Computed values

Na2Zn2Si2O7 in Ama2, (100) surface, ending in half a plane of Na over O, from the bulk band edges by HSE06 hybrid DFT → electron affinity 1.54 eV
Cu2Al2TeS3 (20-1) surface in C2, top layer S, then Al, from the bulk band edges by r2SCAN meta-GGA → electron affinity 3.93 eV
Y2O2(CN2) in P6_3/mmc, (0001) facet, top layer O, then Y, from the bulk band edges by r2SCAN meta-GGA → electron affinity 1.85 eV
α-Bi2Mo3O12 (010) surface, top layer O, then 5 O, from the bulk band edges by r2SCAN meta-GGA → electron affinity 4.70 eV
Cu3N in Pm-3m, (210) surface, ending in Cu over Cu2N, from the bulk band edges by r2SCAN meta-GGA → electron affinity 4.60 eV
ruarsite (RuAsS) in P2_1/c, (001) facet, top layer As, then S, from the bulk band edges by r2SCAN meta-GGA → electron affinity 4.40 eV
ferroelectric BaAl2O4 (0001) surface, top layer Ba3O3, then BaO, from the bulk band edges by HSE06 hybrid DFT → electron affinity -0.10 eV
Tl2CS3 in C2/c, (110) surface, ending in Tl over S, from the bulk band edges by HSE06 hybrid DFT → electron affinity 2.95 eV
PbGaO(BO3) in Pnma, (001) facet, top layer O, then Pb, B, 2 O, O and 2 Ga, from the bulk band edges by HSE06 hybrid DFT → electron affinity 3.69 eV
MgCo2S4 (100) surface in Fd-3m, top layer half a plane of Mg, then 2 S, from the bulk band edges by r2SCAN meta-GGA → electron affinity 5.19 eV
ordered inverse spinel Mn2TiO4 (100) surface, top layer half a plane of O, then Mn3Ti, from the bulk band edges by r2SCAN+U → electron affinity 3.39 eV
AgB2S4O16 (100) surface in P-1, top layer O, then SO2, from the bulk band edges by HSE06 hybrid DFT → electron affinity 7.56 eV